compound & space group & case & functional & result \\
\hline
scandium orthoaluminate & R3c, no. 161 & (11-20) surface, slab thickness = 5.0 Å & LDA & mean distance to the nearest neighbour 1.860 Å; distance between the film's outermost nuclei 4.151 Å; shortest distance between two atoms 1.764 Å \\
InAl2As3 & P3m1 & (11-20) surface, 4.2 Å film & PBE & mean distance to the nearest neighbour 2.460 Å; distance between the film's outermost nuclei 2.877 Å; shortest distance between two atoms 2.419 Å \\
Ru$_{2}$Al$_{3}$ & I4/mmm, no. 139 & (001) surface, slab thickness = 21.5 Å & PBE & mean distance to the nearest neighbour 2.549 Å; distance between the film's outermost nuclei 19.80 Å; shortest distance between two atoms 2.489 Å \\
LiSbSe$_{2}$ & Cm, no. 8 & (010) surface, slab thickness = 5.6 Å & LDA & mean distance to the nearest neighbour 2.576 Å; distance between the film's outermost nuclei 2.993 Å; shortest distance between two atoms 2.550 Å \\
β-digallium triselenide & - & (010) surface, slab thickness = 17.5 Å & PBEsol & mean distance to the nearest neighbour 2.386 Å; distance between the film's outermost nuclei 15.96 Å; shortest distance between two atoms 2.323 Å \\
Ga$_{2}$AlPAs$_{2}$ & I-4m2, no. 119 & (100) surface, slab thickness = 4.0 Å & PBEsol & mean distance to the nearest neighbour 2.348 Å; distance between the film's outermost nuclei 3.264 Å; shortest distance between two atoms 2.279 Å \\
PbSnSSe & R3m, no. 160 & (11-20) surface, slab thickness = 4.3 Å & PBE & mean distance to the nearest neighbour 2.695 Å; distance between the film's outermost nuclei 2.083 Å; shortest distance between two atoms 2.625 Å \\
Na2CoRuO4 & C2/m & (010) surface, 7.6 Å film & PBE & mean distance to the nearest neighbour 2.041 Å; distance between the film's outermost nuclei 6.476 Å; shortest distance between two atoms 1.908 Å \\
theta-tantalum mononitride & P-6m2, no. 187 & (11-20) surface, slab thickness = 10.2 Å & PBEsol & mean distance to the nearest neighbour 2.156 Å; distance between the film's outermost nuclei 8.604 Å; shortest distance between two atoms 2.052 Å \\
ordered Ta$_{0.5}$Nb$_{0.5}$C & R-3m, no. 166 & (11-20) surface, slab thickness = 9.5 Å & PBE & mean distance to the nearest neighbour 2.167 Å; distance between the film's outermost nuclei 7.931 Å; shortest distance between two atoms 2.085 Å \\
ordered KBeAs$_{0.5}$P$_{0.5}$ & P-6m2, no. 187 & (11-20) surface, slab thickness = 5.7 Å & PBEsol & mean distance to the nearest neighbour 2.419 Å; distance between the film's outermost nuclei 4.615 Å; shortest distance between two atoms 1.979 Å \\
Zr$_{3}$Al & - & (0001) film, approximately 10 Å thick, with Hf on the outermost Zr sites & PBEsol & mean distance to the nearest neighbour 2.969 Å; height between the outermost atoms 7.406 Å; distance from a replaced site to the nearest atom of the rest of the film 2.969 Å \\
ordered ZrSeTe$_{0.75}$S$_{0.25}$ & - & sheet & PBEsol & mean distance to the nearest neighbour 2.677 Å; height between the outermost atoms 3.440 Å; lattice constant a 7.552 Å; mean distance from Zr to its 6 nearest neighbours 2.739 Å \\
NbW$_{2}$MoSi$_{8}$ & Cmmm, no. 65 & (010) surface, slab thickness = 4.0 Å & PBEsol & mean distance to the nearest neighbour 2.486 Å; distance between the film's outermost nuclei 2.466 Å; shortest distance between two atoms 2.445 Å \\
BaPtSi3 & I4mm & (100) surface, 4.4 Å film & PBEsol & mean distance to the nearest neighbour 2.601 Å; distance between the film's outermost nuclei 3.053 Å; shortest distance between two atoms 2.391 Å \\
CuPt-ordered InGaAs2 & R3m & (11-20) surface, 4.2 Å film & PBE & mean distance to the nearest neighbour 2.495 Å; distance between the film's outermost nuclei 2.824 Å; shortest distance between two atoms 2.442 Å \\
ordered In$_{0.5}$Ga$_{0.5}$S & P6$_{3}$mc, no. 186 & sheet, number of layers: 2 & PBE+D3(BJ) & mean distance to the nearest neighbour 2.442 Å; height between the outermost atoms 12.90 Å; mean spacing of the layers 7.961 Å \\
CoSO & P3m1, no. 156 & sheet, number of layers: 2 & PBE+D3(BJ) & mean distance to the nearest neighbour 2.025 Å; height between the outermost atoms 6.778 Å; mean spacing of the layers 4.574 Å \\
CoCu$_{3}$ & R-3m, no. 166 & (11-20) surface, slab thickness = 3.7 Å & PBEsol & mean distance to the nearest neighbour 2.379 Å; distance between the film's outermost nuclei 2.436 Å; shortest distance between two atoms 2.121 Å \\
low cristobalite (silicon dioxide) & - & (001) surface, slab thickness = 5.3 Å & PBEsol & mean distance to the nearest neighbour 1.582 Å; distance between the film's outermost nuclei 4.129 Å; shortest distance between two atoms 1.531 Å \\
In$_{3}$PAs$_{2}$ & Imm2, no. 44 & (100) surface, slab thickness = 8.5 Å & PBEsol & mean distance to the nearest neighbour 2.560 Å; distance between the film's outermost nuclei 7.013 Å; shortest distance between two atoms 2.519 Å \\
ordered W$_{0.5}$Mo$_{0.5}$Si$_{2}$ & Cmmm, no. 65 & (100) surface, slab thickness = 4.6 Å & PBE & mean distance to the nearest neighbour 2.533 Å; distance between the film's outermost nuclei 2.486 Å; shortest distance between two atoms 2.526 Å \\
Zn$_{2}$SO & Cm, no. 8 & (010) surface, slab thickness = 15.6 Å & PBEsol & mean distance to the nearest neighbour 2.035 Å; distance between the film's outermost nuclei 14.85 Å; shortest distance between two atoms 1.868 Å \\
In3AlGaN2Sb3 & Cm & (010) surface, 6.0 Å film & PBE & mean distance to the nearest neighbour 2.235 Å; distance between the film's outermost nuclei 5.189 Å; shortest distance between two atoms 1.804 Å \\